DFT results

GaInZnO4 (R3m), vanadium replacing Ga, ordered approximant, +2 charged defect, excl. free-carrier scattering, directional avg. by r2SCAN + T-matrix and Boltzmann transport (remark: this method missed its lab check on dopants that give free carriers; the defect's scattering is probably a little low; the real, disordered material conducts heat much less well) => lattice thermal conductivity at 300 K (1e17 defects/cm³) 24.8 W/(m K), lattice thermal conductivity at 300 K (1e18 defects/cm³) 24.7 W/(m K), lattice thermal conductivity at 300 K (1e19 defects/cm³) 24.5 W/(m K), lattice thermal conductivity at 300 K (1e20 defects/cm³) 22.6 W/(m K), lattice thermal conductivity at 300 K (1e21 defects/cm³) 15.6 W/(m K)
6-atom Al nucleus on a Ti(0001) substrate by PBEsol (remark: the slab's magnetism may be an artefact; the same calculation in r2SCAN+rVV10 missed its lab check; reactions weren't searched for, so a lower one may exist) => energy of a form that breaks surface bonds, relative to the lowest intact form -0.44 eV
gas-phase dissociative ionization e⁻ + PH(NHMe)2 → P(NHMe)2⁺ + H + 2 e⁻ by ωB97M-V//ωB97X-D3(BJ) (remark: not checked against measurements) => thermochemical threshold energy at 0 K 8.76 eV
BNB* → BN* + B* on Mo(321) by RPBE//rev-vdW-DF2 (remark: not checked against measurements) => reaction energy (each species adsorbed separately) -0.67 eV
4H-SiC (P63mc), pair made of Ga replacing Si and a C vacancy, Si on h and C on k, m = 1 μB at charge 0, m = 0 μB at charge -1, q = 0 in a metastable configuration by HSE06 (remark: such values missed their lab check) => relaxation energy (charge 0, from the geometry of charge -1) 0.64 eV, Huang Rhys factor (charge 0, from the geometry of charge -1) 19, effective phonon energy (charge 0, along the 0/-1 configuration coordinate) 29 meV, relaxation energy (charge -1, from the geometry of charge 0) 0.58 eV, Huang Rhys factor (charge -1, from the geometry of charge 0) 15, effective phonon energy (charge -1, along the 0/-1 configuration coordinate) 34 meV
amorphous In-Ga-Zn oxide (In:Ga:Zn = 1:3:2), O atom (of those within 4 Å) whose 1s level changes most at an O vacancy holding one H (charge +1) by r2SCAN ΔSCF (remark: not checked against measurements; a learned potential made the glass; without the cell's charged background, about 0.2 eV higher per unit of positive charge) => core-level O 1s binding-energy shift (relative to its element's mean in the defect-free film, mean over 17 sites) 0.40 eV, core-level O 1s binding-energy shift (relative to its element's mean in the defect-free film, lowest of 17 sites) -0.53 eV, core-level O 1s binding-energy shift (relative to its element's mean in the defect-free film, highest of 17 sites) 1.13 eV, core-level O 1s binding-energy shift (relative to its element's mean in the defect-free film, mean over the 5 sites where it's bonded to 2 Ga and 1 Zn) 0.14 eV, core-level O 1s binding-energy shift (relative to its element's mean in the defect-free film, mean over the 3 sites where it's bonded to 3 Ga) 0.65 eV
c-In2O3, Si at an interstitial site by r2SCAN with HSE06 band edges (remark: a lower state may be missing; a further charge may be stable) => highest stable charge 4 e, lowest stable charge 3 e
thermal ALD of NiSi2 on Si-terminated NiSi2(111) from NiCp(NO), then SiH4, then H2, doses: 10 Pa for 2 s then 100 Pa for 10 s then 100 Pa for 10 s, with 5 s purges by a mean-field microkinetic model on optB88-vdW//rev-vdW-DF2 (worse than guessing on published processes) (remark: this model missed its lab check; growth from the precursor alone may be false; the model has no sink for the precursor's carbon, so any that stays limits growth; saturation is unsure, as dense layers rebuild the surface; no growth of NiSi2, with solid Si3N4 favoured; that may be false, as this functional puts deposition too far uphill; not yet steady) => net Ni growth per cycle (200 °C) 0.025 atoms/nm², net Si growth per cycle (200 °C) 0.026 atoms/nm²
amorphous multicomponent oxide with In, Ga and Zn cations in a mole ratio of 1:2:1, O atom (neighbours Ga at 1.84 Å (which has 4 O), Zn at 1.92 Å (4 O), In at 2.06 Å (5 O); 2.42 Å from the defect) at interstitial H (charge 0; as H on metal; nearest metals Zn at 1.8 Å, Ga at 2.5 Å, Ga at 2.9 Å, Ga at 3.0 Å and Ga at 3.1 Å) by LAK on r2SCAN geometries (remark: a learned potential made the glass; this form is never the stable one in HSE06) => isotropic ¹⁷O hyperfine coupling -40.1 MHz, principal ¹⁷O hyperfine value (smallest in size) -28.0 MHz, principal ¹⁷O hyperfine value (middle in size) -28.3 MHz, principal ¹⁷O hyperfine value (largest in size) -64.0 MHz
aqueous cleavage of the Si-Si bond of Si(OSiH3)3-SiH3 (a cluster model of silicon under its native oxide) by HF, 3 additional explicit H₂O, etchant at 1 mol L⁻¹, associative reaction path by ωB97M-V/SMD//B3LYP-D4 (remark: this method missed its lab check) => gas-phase electronic part of the Gibbs energy barrier at 25 °C 116.6 kJ/mol, continuum solvation part of the Gibbs energy barrier at 25 °C -82.5 kJ/mol, zero-point part of the Gibbs energy barrier at 25 °C 6.7 kJ/mol, thermal enthalpy part of the Gibbs energy barrier at 25 °C -1.9 kJ/mol, entropic (-TΔS) part of the Gibbs energy barrier at 25 °C 61.0 kJ/mol
silicon (100) surface, 2×1 dimer reconstruction, with one hydrogen atom on each dimer atom, reaction Si-H* + aniline → Si-NHPh* + H2, 1.18 nm² surface unit cell by r2SCAN+rVV10 => length of the new N-Si bond in the product 1.75 Å
Cu(111) slab with a single Sb-for-Cu substitution at 4.1 Å depth by r2SCAN+rVV10 on rescaled rev-vdW-DF2 geometries (remark: the same calculation in rev-vdW-DF2 missed its lab check on pure metals) => substitution energy (Sb taken from gaseous SbH3 minus 3/2 H2, Cu returned to solid Cu) -0.59 eV
HfO2 glass, one He atom, saddle point at a single cell's diffusion bottleneck, in an Hf3O3 ring, centered 1.62 Å from the closest atom of the guest-free glass, closest contact d(He–O) = 1.94 Å by r2SCAN+rVV10 (remark: a learned potential made the glass) => Bader charge of He -0.04 e, largest displacement of an atom of the glass 0.38 Å, strain energy of the glass 0.57 eV
amorphous Al2O3 film on amorphous SiO2, Al atom (bonded to 1 H at 1.62 Å, 3 O at 1.77 to 2.10 Å and 1 Si at 2.43 Å; bonded to the added H; 2.1 Å into the amorphous Al2O3 from the interface) at an O vacancy with added H (charge -1; 1.2 Å into the amorphous Al2O3 from the interface) in a stack by r2SCAN ΔSCF on HSE06 geometries (remark: atoms' shifts narrowly missed their lab check; one small model of the interface; atoms move off their sites; the frozen core made Al's shifts 12% off in test molecules) => core-level Al 2p binding-energy shift (relative to the mean line inside the amorphous Al2O3 without the defect) -1.76 eV
organosilicate glass (SiCOH) with CH3/Si = 1 (Si22C22O33H66 model), reaction Si-O + HBr → Si-Br + H-O of one molecule with one Si-O bond, at one 1.64 Å bond picked for a low transition state, with the attacked Si bonded to O at 1.62, O at 1.64, O at 1.65 and C at 1.84 Å, and the leaving O to 2 Si at an angle of 127° to the bond, with the molecule beside it, before it reacts by r2SCAN+rVV10 (remark: the glass is a bond-switching model) => Bader charge of the attacked Si 3.14 e, Bader charge of the leaving O -1.62 e, Bader charge of the molecule's Br -0.29 e, Bader charge of the transferred H 0.26 e
amorphous SiO2 with 4.1 OH per nm², surface Si atom (bonded to 4 O, and to N of the adsorbate; 1.4 Å below the adsorbate-free surface's top heavy atom) beside intact adsorbed Zr(NMe2)4, coverage 0.69 per nm² by r2SCAN+rVV10 (remark: one small patch, and a learned potential made the glass; the surface is metastable, as it has a lower form; at best metastable, as a reacted form is lower) => shortest bond length Si-O 1.65 Å, longest bond length Si-O 1.84 Å, bond length Si-N (to the adsorbate) 1.93 Å
model ruthenium native oxide, disordered RuO2 on Ru(0001), OH density 3.8 per nm², inhibitor layer of acetylacetone (enol) (bound by Hacac + OH* → C5H7O2* + H2O), 1.57 nm² supercell, coverage of 0.6 molecules/nm² by r2SCAN+rVV10 (remark: one patch of a glass that a learned potential made; sensitive to the site) => work function 4.72 eV
rock salt-type Al0.83Sc0.17N:In (8.33% of cations), zero external stress, random alloy modelled by one Al36Sc8In4N48 SQS by r2SCAN+rVV10 (remark: this method missed its lab check) => energy relative to the wurtzite phase 272.3 meV per formula unit
NiAl(110) (clean surface), F atom (bonded to W; F-W 1.85 Å) of intact adsorbed WF6, surface coverage 1.08 nm⁻² by r2SCAN ΔSCF on r2SCAN+rVV10 geometries (remark: its lab check passed, but had no case like this; partly dissociated, with a bond stretched by over 18%; may be in another magnetic state; at best metastable, as a reacted form is lower) => core-level F 1s binding energy (from the Fermi level, calibrated to one measured line) 684.25 eV
adsorbate-free Ru(0001), S atom (bonded to 3 Ru of the surface) of reacted COS (split into CO (on Ru) and S (on Ru)), surface coverage 0.99 nm⁻² by r2SCAN ΔSCF on r2SCAN+rVV10 geometries (remark: its lab check passed, but had no case like this; other products may be lower) => core-level S 2p3/2 binding energy (from the Fermi level, calibrated to one measured line) 161.49 eV
(100) surface of β-ZrF4 with one ZrF4 unit added, reaction Zr* + 4 F* + 2 Ga(NMe2)3(g) → ZrF2(NMe2)2(g) + 2 GaF(NMe2)2(g) at the added Zr atom (originally bonded to 6 F), surface unit cell of 1.54 nm² by r2SCAN+rVV10 (remark: this method missed its lab check on which materials etch) => overall reaction energy per atom removed 2.88 eV
MoP (P-6m2), free-standing 1.56 nm diameter [0001] nanowire, 42 atoms per repeat, as Mo21P21 by RPBE on rescaled r2SCAN geometries (remark: functionals differ widely on its moments; its moments gain little, and may vanish with more k-points) => density of states at the Fermi level 0.718 states/(eV atom)
amorphous multicomponent oxide with In, Ga and Zn cations in a mole ratio of 3:1:2, Zn atom (bonded to 4 O; 3.75 Å from the defect) at an O vacancy (charge 0; the missing O was bonded to 3 In; nearest metals In at 1.3 Å, In at 1.9 Å, In at 2.6 Å, In at 3.6 Å and Zn at 3.8 Å) by r2SCAN (remark: not checked against measurements; a learned potential made the glass; with the core hole its sign may differ) => initial-state Zn 1s binding-energy shift (relative to its element's mean in the defect-free film) 0.18 eV, initial-state Zn 1s binding-energy shift (relative to the same atom without the defect) -0.03 eV
Ga2O3 in the amorphous phase, Ga atom (bonded to 6 O; to 5 O without the defect; 3.50 Å from the defect) at interstitial H (charge -1; as a hydroxyl; nearest metals Ga at 2.4 Å, Ga at 2.4 Å, Ga at 2.8 Å, Ga at 3.2 Å and Ga at 3.4 Å) by HSE06 on r2SCAN geometries (remark: such values missed their lab check; a learned potential made the glass; metals trap two of the electrons, and in HSE06 such forms are almost never as stable as charge +1; includes a lasting rearrangement of the glass) => quadrupole coupling C_Q of ⁷¹Ga 17.4 MHz
first-order saddle point on the gas-phase reaction path from MoCl5 + Si(OH)(CH3)(OSiH3)2 to Mo(OSi(CH3)(OSiH3)2)Cl4 + HCl, doublet path; second reactant: a molecular model of a silanol beside a methyl; surface modeled: a low-k organosilicate by ωB97X-D3(BJ) => Mo-Cl distance (breaking bond) 2.62 Å, Mo-Cl Mayer bond order (breaking bond) 0.58, H-O distance (breaking bond) 1.28 Å, H-O Mayer bond order (breaking bond) 0.31, Mo-O distance (forming bond) 1.95 Å, Mo-O Mayer bond order (forming bond) 0.69
Rh(CO)4(a) → Rh(CO)3(a) + CO(a) on the rhodium (111) surface by harmonic transition-state theory on r2SCAN+rVV10//rev-vdW-DF2 (remark: the same calculation in rev-vdW-DF2 missed its lab check on barriers; a ligand is bound by another atom than usual; no saddle, as the path falls straight to the products; the slab's lower magnetic state isn't used) => log10 of the forward rate constant in s⁻¹ (200 °C) 12.3, log10 of the forward rate constant in s⁻¹ (300 °C) 12.3, log10 of the forward rate constant in s⁻¹ (400 °C) 12.4
Ge (Fd-3m), Sn on Ge's site at the extrinsic stacking fault on (111), charge 0 by HSE06 on r2SCAN geometries (VASP) (remark: not checked against measurements) => segregation energy (on the site nearest the fault plane, negative if bound) -0.011 eV, segregation energy (on the lowest site near the fault, negative if bound) -0.029 eV
amorphous HfO2 film on amorphous InGa3Zn2O8, O atom (bonded to 2 Ga at 1.93 to 2.00 Å, 1 Zn at 1.97 Å and 1 In at 2.36 Å; 2.4 Å from the defect's centre; 4.7 Å into the amorphous InGa3Zn2O8 from the interface) at an O vacancy (charge 0; 4.1 Å into the amorphous InGa3Zn2O8 from the interface) in a stack by HSE06 ΔSCF (remark: atoms' shifts narrowly missed their lab check; one small model of the interface; includes a wider rearrangement of the stack) => core-level O 1s binding-energy shift (relative to the same atom without the defect) 0.13 eV
vacuum-separated ZrO2 (-111) slab containing 4 cation layers and constructed from the monoclinic structure (space group P21/c), clean surface by r2SCAN+rVV10 (remark: not checked against measurements) => effective coordination number in cation layer 1 (counted from the surface, mean of both faces) 5.8, effective coordination number in cation layer 2 (counted from the surface, mean of both faces) 6.8
gas-phase ligand exchange between TiI4 and AlH3 to form TiHI3 and AlH2I by ωB97X-D3(BJ) => reaction entropy at 298 K and 1 bar 40.4 J/(mol K), zero-point contribution to the reaction enthalpy 2.4 kJ/mol
an intermediate of the gas-phase silylation Ir(CH2CHCH2)(CO)3 + SiH4 → Ir(SiH3)(CO)3 + CH3CHCH2, singlet, whose only reacting bonds are the old Ir-C and the new Ir-Si by ωB97X-D3(BJ) => H-C distance (bond that the reaction forms) 2.61 Å, H-C Mayer bond order (bond that the reaction forms) 0.03
Si_Al at the 180° domain wall parallel to (21-30) in hexagonal wurtzite AlN, IDB* with kinks every 2½ cells, wall stepping by motion of these kinks, -2% biaxial strain perpendicular to the polar axis, charge state +1, one defect per 81 Å² of wall area by LDA on r2SCAN+rVV10 geometries (remark: not checked against measurements) => barrier for the same area of wall without the defect 1.209 eV